Computed values

Crystal & Space group & System & Functional & Remark & Result \\
\hline
Au$_2$CuPd$_6$Zn$_3$ & No. 65 & at p = 20 GPa & r2SCAN meta-GGA & - & lowest ω$_{opt}$(Γ) (< 0 if imaginary) 89.60 cm^-1 \\
B$_2$MgS$_3$Se & No. 8 & +2.25% isotropic strain within the (100) plane & HSE06 hybrid DFT & - & calculated lowest direct band-gap energy E$_{dir}$ 3.154 eV; total energy per atom referenced to zero strain 6.642 meV atom⁻¹; mean in-plane stress (negative in compression) 2.533 GPa \\
AlO$_2$SSb & No. 99 & - & HSE06 hybrid DFT & without LO-TO splitting & ω$_{max}$(Γ) 603 cm^-1 \\
BaNbO$_9$Sn$_2$Sr$_2$ & No. 156 & - & DFT (PBEsol) & - & lowest ω$_{opt}$(Γ) (< 0 if imaginary) -135.4 cm^-1 \\
Bi$_2$Ca$_2$SSr$_2$ & No. 139 & uniaxial strain ∥ [001]: -1.5% & AM05 & - & mean atomic volume 33 Å³/atom \\
Hf$_4$InMgN$_2$ & No. 187 & - & DFT (PBEsol) & - & bulk modulus K 135 GPa \\
Nb$_3$TaTi$_2$ & No. 156 & - & r²SCAN+D3(BJ)+SOC & - & density of states within about 0.2 eV of the Fermi energy 1.309 states/eV per atom \\
Ba$_3$Bi$_2$FeO$_9$ & No. 164 & [11$\bar{2}$0]–[1$\bar{1}$00] shear strain: +4.5% & r²SCAN+rVV10 & - & net magnetization 0.3 μ_B/atom \\
Hf$_4$S$_6$Se$_4$Ti & No. 156 & - & r²SCAN+D3(BJ) & - & unit-cell parameter a 3.641 Å; lattice constant c 29.87 Å; D$_{calc}$ 6.149 g cm⁻³; mean distance to the closest neighbouring atom 2.551 Å; distance from selenium to the closest atom in its first coordination shell 2.597 Å; first-shell Se bond distance (max.) 2.656 Å \\
MgPb$_2$Te$_4$Zn & No. 160 & - & TASK & - & effective mass of electrons 0.63 m0 \\
NbTaZr & No. 156 & - & DFT (PBEsol) & - & heat of formation 0.1 eV/atom \\
CsH$_2$I & No. 59 & +2.4% equibiaxial strain in (001), other strain components zero & r2SCAN meta-GGA & - & mean distance to the closest neighbouring atom 1.993 Å; distance from cesium to the closest atom in its first coordination shell 3.332 Å; first-shell Cs bond distance (max.) 4.230 Å \\
MgMoN$_2$ & No. 194 & +3% isotropic strain within the (10$\bar{1}$0) plane & PET-OMAD-S (machine-learned potential) & without LO-TO splitting & ω$_{max}$(Γ) 750 cm^-1 \\
BeMgSe$_2$ & No. 5 & - & DFT (PBEsol) & - & mean atomic volume 21 Å³/atom \\
AlAs$_4$Ga$_5$Sb$_2$ & No. 25 & - & DFT (PBEsol) & - & lowest ω$_{opt}$(Γ) (< 0 if imaginary) 46.62 cm^-1 \\
F$_6$RhSr & No. 148 & - & r2SCAN meta-GGA & - & mean distance to the closest neighbouring atom 1.981 Å; mean distance d$_{avg}$ of the 6 nearest atoms from the Sr site 2.443 Å \\